Simulation summary

Calculations on Fe$_7$Co (Fm$\bar{3}$m) (at the lattice parameters of CoCu$_7$) with rVV10 yield a DOS near E$_F$ (about ±0.2 eV) of 1.346 states/eV per atom, a spin polarization near E$_F$ of -60.12 % and a largest single-site spin moment (m$_{max}$) of 2.589 Bohr magnetons.
With LAK, we obtain for IrPtCuAl3 (Pmm2) a DOS near E$_F$ (about ±0.2 eV) of 0.472 states/eV per atom.
Calculations on SiC (P$\bar{4}$m2) (under biaxial strain of +1% in the (001) plane) with M06-SX yield a DOS near E$_F$ (about ±0.2 eV) of 0.169 states/eV per atom.
With LAK, we obtain for Sc$_4$InC$_2$Pb (P$\bar{6}$m2) a DOS near E$_F$ (about ±0.2 eV) of 0.278 states/eV per atom.
With HSE12s, we obtain for Cu$_5$Ir (R32) (under biaxial strain of -1.5% in the (10$\bar{1}$0) plane) a DOS near E$_F$ (about ±0.2 eV) of 0.273 states/eV per atom, an energy difference ΔE with respect to the unstrained lattice of 3.804 meV/atom and a mean biaxial stress (tension positive) of -3.227 GPa.
Calculations on Ni$_5$Fe$_3$Mn$_2$ (P4/mmm) with vdW-DF-cx yield a DOS near E$_F$ (about ±0.2 eV) of 1.082 states/eV per atom, a spin polarization near E$_F$ of 26.71 % and a largest single-site spin moment (m$_{max}$) of 2.537 Bohr magnetons.
Calculations on Y3MnAl3Si2 (P-62m) with r²SCAN yield a DOS near E$_F$ (about ±0.2 eV) of 0.433 states/eV per atom, a spin polarization near E$_F$ of -12.51 % and a largest single-site spin moment (m$_{max}$) of 3.083 Bohr magnetons.
With HSE, we obtain for Mg3LiCu2 (P4/mmm) (on the lattice of Mg3LiAg2) a DOS near E$_F$ (about ±0.2 eV) of 0.280 states/eV per atom.
With HSE, we obtain for Ta$_2$ZrSe$_4$Te$_2$ (P3m1) (at the lattice parameters of ZrPt$_2$Se$_4$Te$_2$) a DOS near E$_F$ (about ±0.2 eV) of 0.409 states/eV per atom.
Calculations on Zn$_5$Hg (P$\bar{6}$2m) with MS1 yield a DOS near E$_F$ (about ±0.2 eV) of 0.291 states/eV per atom.
Calculations on FeB-type HfSi with MS-PBEl yield a DOS near E$_F$ (about ±0.2 eV) of 0.215 states/eV per atom.
Calculations on Ag$_5$Si (Amm2) with GGA-PBEsol yield a DOS near E$_F$ (about ±0.2 eV) of 0.316 states/eV per atom.
With OFR2, we obtain for Ga$_2$Ni$_2$Sr (P4/nmm) a DOS near E$_F$ (about ±0.2 eV) of 0.702 states/eV per atom.
With HSE, we obtain for Pd$_7$Mo (P$\bar{6}$m2) a DOS near E$_F$ (about ±0.2 eV) of 0.592 states/eV per atom, an isotropic shear modulus μ (Hill approximation) of 61.13 GPa, a Hill Young's modulus E$_H$ of 166.6 GPa, a C11 of 297.9 GPa, a C12 of 163.4 GPa and a C13 of 136.3 GPa.
Calculations on Ga$_3$Au$_4$Zr$_2$ (C2/m) with r²SCAN yield a DOS near E$_F$ (about ±0.2 eV) of 0.397 states/eV per atom.
Calculations on Mo$_5$W$_3$ (Imm2) with GGA-PBEsol yield a DOS near E$_F$ (about ±0.2 eV) of 0.547 states/eV per atom, an isotropic shear modulus μ (Hill approximation) of 138.5 GPa, a Hill Young's modulus E$_H$ of 359.5 GPa, a ν$_{VRH}$ of 0.298, a longitudinal wave velocity of the polycrystalline aggregate of 5.896 km s⁻¹ and an aggregate shear-wave velocity V$_S$ of 3.163 km s⁻¹.
Calculations on Cr3FeAl4 (P4/mmm) with TASK (remark: not the ground state) yield a DOS near E$_F$ (about ±0.2 eV) of 0.381 states/eV per atom, a spin polarization near E$_F$ of 15.02 % and a largest single-site spin moment (m$_{max}$) of 3.346 Bohr magnetons.
With r²SCAN, we obtain for Cu$_2$SrO$_3$ (Cmmm) (uniaxially strained by -3% along [001]) a DOS near E$_F$ (about ±0.2 eV) of 0.311 states/eV per atom, an energy difference ΔE with respect to the unstrained lattice of 4.513 meV/atom and a uniaxial tensile stress (negative in compression) of -3.258 GPa.
Calculations on Ni$_4$CuCo$_3$ (Cm) (under biaxial strain of -1.5% in the (001) plane) with HSE yield a DOS near E$_F$ (about ±0.2 eV) of 0.214 states/eV per atom, a spin polarization near E$_F$ of -9.63 % and a largest single-site spin moment (m$_{max}$) of 2.183 Bohr magnetons.
With OFR2, we obtain for ZrVCrN$_3$ (P3m1) (remark: doubtful) a DOS near E$_F$ (about ±0.2 eV) of 0.567 states/eV per atom, a spin polarization near E$_F$ of -33.18 % and a largest single-site spin moment (m$_{max}$) of 2.431 Bohr magnetons.
With HSEsol, we obtain for Al$_2$NiRu$_4$W (R$\bar{3}$m) (under biaxial strain of -2.4% in the (10$\bar{1}$0) plane) a DOS near E$_F$ (about ±0.2 eV) of 0.443 states/eV per atom.
With LDA+SOC, we obtain for hexagonal Ge2Sb2Te5 (P-3m1) (remark: doubtful: the k-mesh, or the interpolation on it, may be too coarse) a DOS near E$_F$ (about ±0.2 eV) of 0.116 states/eV per atom.
Calculations on TaMoIr2Co4 (Cmmm) with r²SCAN yield a DOS near E$_F$ (about ±0.2 eV) of 0.455 states/eV per atom, a spin polarization near E$_F$ of -33.54 % and a largest single-site spin moment (m$_{max}$) of 0.813 Bohr magnetons.
Calculations on V6AlSn (Pm-3) with HISS (remark: doubtful: the cells may be in different spin or electronic states, so their differences needn't come from the stated change) yield a DOS near E$_F$ (about ±0.2 eV) of 0.287 states/eV per atom.
With DFT-LDA, we obtain for CuPtNi2Al2 (Amm2) a DOS near E$_F$ (about ±0.2 eV) of 0.435 states/eV per atom.
With HSE, we obtain for Ru3Ge (P63/mmc) a DOS near E$_F$ (about ±0.2 eV) of 0.961 states/eV per atom, a C11 of 330.6 GPa, a C12 of 299.6 GPa, a C13 of 215.3 GPa, a C33 of 497.4 GPa and a C44 of -7.65 GPa.
Calculations on Ru$_6$Ir (R$\bar{3}$m) (at the lattice parameters of IrCo$_6$) with GGA-PBEsol yield a DOS near E$_F$ (about ±0.2 eV) of 0.766 states/eV per atom.
With WC, we obtain for Al$_2$GaCo (Cmcm) a DOS near E$_F$ (about ±0.2 eV) of 0.385 states/eV per atom.
With DFT-LDA, we obtain for TaSnTiSe$_6$ (P3m1) a DOS near E$_F$ (about ±0.2 eV) of 0.356 states/eV per atom.
With DFT-LDA, we obtain for BiIn (P4/nmm) (uniaxially strained by +1% along [110]) (remark: doubtful: the k-mesh, or the interpolation on it, may be too coarse) a DOS near E$_F$ (about ±0.2 eV) of 0.271 states/eV per atom and an average v$_F$ of 5.919 10⁵ m/s.
With HSE, we obtain for ZnFe$_5$ (Cmmm) a DOS near E$_F$ (about ±0.2 eV) of 0.391 states/eV per atom, a spin polarization near E$_F$ of -39.46 % and a largest single-site spin moment (m$_{max}$) of 3.061 Bohr magnetons.
Calculations on Cu$_2$Gd (Imma) (under biaxial strain of +3% in the (001) plane) with vdW-DF2 yield a DOS near E$_F$ (about ±0.2 eV) of 0.803 states/eV per atom, a spin polarization near E$_F$ of -19.87 % and a largest single-site spin moment (m$_{max}$) of 6.772 Bohr magnetons.